Calculated properties

| Formula | System | Method | Remark | Stable net charge for E$_{F}$ anywhere between E$_{v}$ and E$_{c}$ of bixbyite In$_{2}$O$_{3}$ [e] |
|---|---|---|---|---|
| Sn-for-In substitution with H introduced near the bixbyite In$_{2}$O$_{3}$(001)/amorphous Al$_{2}$O$_{3}$ heterointerface | in the bixbyite In$_{2}$O$_{3}$ region, d = 3.7 Å from interface 1 | HISS | one site in one model; shallow levels aren't counted | 2 |